First-principles data

Compound, Space group, System, Functional, Remark, Result
HfO2, Pca21, "fluorine substituting for oxygen complexed with the hydrogen interstitial, charge 0, at a 3-fold site of O, C1 symmetry, atom: the defect's H, with 2 Hf, 1 F and 4 O as neighbours", r²SCAN, -, maximum eigenvalue of the atom's 3×3 on-site Hessian block (all other atoms frozen) 9.26 eV/Å²; second-largest eigenvalue of the single-atom Hessian (all other atoms frozen) 5.56 eV/Å²; minimum principal value of the onsite force-constant tensor Φii (all other atoms clamped) 4.00 eV/Å²; harmonic ZPE(H) − ZPE(D) 69 meV
clean W(110) vs. a-Si3N4 bearing 4.3 NH2/nm² and 4.3 NH/nm², -, "initial uptake of MoCl5 after the inhibitor C6H6 (100 Pa; a full layer wherever it stays), p_precursor = 10 Pa", transition-state theory on optB88-vdW//r2SCAN+rVV10 (no better than guessing on published processes), "r2SCAN+rVV10 missed its lab check on sticking probabilities; first steps on ideal surfaces, not a film's selectivity; one patch of a glass that a learned potential made; the slab has a lower form; this approach missed its lab check on selectivity; uptake on Si3N4 may be too high; uptake on W(110) is rough", decadic logarithm of the uptake rate ratio r(W(110))/r(Si3N4) at 400 °C -5.9
low-density amorphous InGaZnO4 (4.75 g/cm³), -, "O atom (bonded to 2 In and 2 Zn at 1.99 to 2.20 Å), defect-free, melt-quenched sample 5", r²SCAN, such values missed their lab check; a learned potential made the glass, ¹⁷O quadrupole coupling constant (C_Q) -2.57 MHz; electric field gradient asymmetry parameter 0.88
"Si-substituted Pca2₁ HfO2, 3.12% of cation sites", -, "zero pressure, one Hf31SiO64 SQS", HSE, -, "average low-frequency dielectric constant at constant strain 21.9; εa at fixed strain (static, long axis) 18.7; b-axis static k value at fixed strain 24.2; static dielectric constant parallel to the polarization axis c at constant strain 22.8"